Q: What does r²SCAN+rVV10 give for Ca3AsP [#14] (at a temperature of 600 K)?
A: The median free path (heat carriers) is 9.6 nm, the median speed (heat carriers) is 2.6 km/s and the median lifetime (heat carriers) is 3.5 ps.

Task: estimate the r2SCAN result for α-PbBiVO5.
Answer: calculated least direct gap with spin-orbit coupling 3.04 eV

Q: What does HSE06+SOC give for hole carriers in BaAuSe3 [#11]?
A: The Seebeck coefficient at 900 K (doping 1e+18 per cm³) is -1 μV/K, the Seebeck coefficient at 900 K (doping 1e+19 per cm³) is -1 μV/K, the Seebeck coefficient at 900 K (doping 1e+20 per cm³) is -2 μV/K and the Seebeck coefficient at 900 K (doping 1e+21 per cm³) is -9 μV/K.

Q: What does r²SCAN+SOC give for hole carriers in BaSr2O3 [#71]?
A: The Seebeck coefficient at 900 K (doping 1e+18 per cm³) is 785 μV/K, the Seebeck coefficient at 900 K (doping 1e+19 per cm³) is 587 μV/K, the Seebeck coefficient at 900 K (doping 1e+20 per cm³) is 388 μV/K and the Seebeck coefficient at 900 K (doping 1e+21 per cm³) is 184 μV/K.

Task: estimate the r²SCAN+rVV10 result for Ba2HI2F [#115].
Answer: highest phonon frequency 848 cm-1, highest longitudinal phonon frequency at gamma 848 cm-1, mean phonon frequency 218 cm-1, Debye temperature of the mean phonon frequency 418 K, widest phonon gap 484 cm-1 and zero point energy 40.6 meV/atom

Task: estimate the r2SCAN result for Pd5InS [#123].
Answer: highest phonon energy 34 meV

Task: estimate the r²SCAN+rVV10 result for CdGa4Sb4Se [R3m].
Answer: mean phonon frequency (Cd) 96 cm-1, mean phonon frequency (Ga) 167 cm-1, mean phonon frequency (Sb) 130 cm-1 and mean phonon frequency (Se) 146 cm-1

Task: estimate the PBEsol result for isoferroplatinum (FePt3).
Answer: resistivity at 300 K (a) 19 μΩ cm and resistivity at 300 K (c) 28 μΩ cm

Task: estimate the r2SCAN result for SrSbF5 [#57].
Answer: vibrational free energy (50 K) 42 meV/atom, vibrational free energy (100 K) 39 meV/atom, vibrational free energy (200 K) 23 meV/atom, vibrational free energy (298 K) -3 meV/atom, vibrational free energy (600 K) -121 meV/atom and vibrational free energy (1000 K) -337 meV/atom

Task: estimate the HSE06+SOC result for electrons in alpha-ZrI2 [P21/m].
Answer: highest power factor over relaxation time (300 K) 23 ×10¹⁰ W/(m K² s), highest power factor over relaxation time (600 K) 43 ×10¹⁰ W/(m K² s) and highest power factor over relaxation time (900 K) 51 ×10¹⁰ W/(m K² s)

Task: estimate the r2SCAN result for LaPt2B [#180].
Answer: percent change of axes for 1 percent of volume (a) 0.24 and percent change of axes for 1 percent of volume (c) 0.52

Q: What does r2SCAN give for SrCuSn2 [#63]?
A: The rms displacement along one axis at 298 K (Sr) is 0.107 Å, the rms displacement along one axis at 298 K (Cu) is 0.112 Å and the rms displacement along one axis at 298 K (Sn) is 0.105 Å.

Task: estimate the r²SCAN+U and HSE06 result for CaV2O4 [#20].
Answer: elastic constant (C44) 110 GPa, elastic constant (C55) 91.3 GPa and elastic constant (C66) 139 GPa

Q: What does r²SCAN and r²SCAN+rVV10 give for Pb3SnTe4 [#31]?
A: The largest electrons' part of the Pockels coefficient is 3.89 pm/V.

Task: estimate the r²SCAN+rVV10 result for gold monosulfide (AuS) [#12] (at a temperature of 300 K).
Answer: lattice thermal conductivity 13 W/(m K), isotopically pure lattice thermal conductivity 13 W/(m K), lattice thermal conductivity in 100 nm grains 8.3 W/(m K), lattice thermal diffusivity 7.7 mm²/s, isochoric heat capacity 1.74 MJ/(m³ K) and heat capacity weighted anharmonic linewidth percent of frequency 0.61

Q: What does r2SCAN give for Zr3Pt4Sb4 [#121] (at a temperature of 300 K)?
A: The lattice thermal conductivity is 8.0 W/(m K), the isotopically pure lattice thermal conductivity is 8.0 W/(m K), the lattice thermal conductivity in 100 nm grains is 4.0 W/(m K), the lattice thermal diffusivity is 4.7 mm²/s, the isochoric heat capacity is 1.71 MJ/(m³ K) and the heat capacity weighted anharmonic linewidth percent of frequency is 0.51.

Task: estimate the r2SCAN result for CuPtPS2 [#36] (at a temperature of 600 K).
Answer: median speed (heat carriers along the worst direction) 2.0 km/s and median lifetime (heat carriers along the worst direction) 28 ps

Q: What does HSE06+SOC give for BaPtS2 [#63]?
A: The undoped conductivity over relaxation time (600 K) is 0.0014 ×10¹⁸ per Ω m s and the undoped conductivity over relaxation time (900 K) is 0.051 ×10¹⁸ per Ω m s.

Q: What does r2SCAN give for Ba2CrN3 [#2]?
A: The electronic permittivity is 6.80, the ionic permittivity is 12.7, the refractive index is 2.61, the birefringence is 0.348, the reflectance below the gap is 0.199 and the electronic polarisability is 17.0 Å³ per formula unit.

Task: estimate the r2SCAN result for LiGaRh4O8 [#216].
Answer: mean phonon frequency (Li) 378 cm-1, mean phonon frequency (Ga) 233 cm-1, mean phonon frequency (Rh) 260 cm-1 and mean phonon frequency (O) 492 cm-1

Task: estimate the r2SCAN result for ordered Hg0.25Zn0.75O [#31].
Answer: compliances at 0 K (S11) 11.8 1/TPa, compliances at 0 K (S22) 11.9 1/TPa, compliances at 0 K (S33) 8.51 1/TPa, compliances at 0 K (S12) -6.03 1/TPa, compliances at 0 K (S13) -3.07 1/TPa and compliances at 0 K (S23) -3.15 1/TPa

Q: What does r2SCAN give for Li6CuB4O10 [P-1] (at 300 K)?
A: The median free path (heat carriers) is 16 nm, the median speed (heat carriers) is 3.2 km/s and the median lifetime (heat carriers) is 4.3 ps.

Q: What does r²SCAN+rVV10 give for brushite (CaHPO4·2H2O) (remark: without LO-TO splitting)?
A: The top optical phonon is 3601 cm⁻¹.

Task: estimate the r²SCAN+SOC result for electrons in CuNbF6 [Fm-3m] (remark: The undoped crystal's own electrons and holes change the coefficient by 10 μV/K or more up to 10²⁰ per cm³ at 600 K and up to 10²¹ at 900 K, and the second set's often at heavier doping and lower temperature too. Those values, of which some even have their sign reversed, hang on the gap, and on giving electrons and holes the same relaxation time. r2SCAN usually makes a gap too narrow. HSE06 gives these bands a gap of 1.89 eV; The electrons are so heavy that they may hop rather than move in bands, which the calculation assumes).
Answer: Seebeck coefficient at 900 K (doping 1e+18 per cm³) 299 μV/K, Seebeck coefficient at 900 K (doping 1e+19 per cm³) 294 μV/K, Seebeck coefficient at 900 K (doping 1e+20 per cm³) 229 μV/K and Seebeck coefficient at 900 K (doping 1e+21 per cm³) -197 μV/K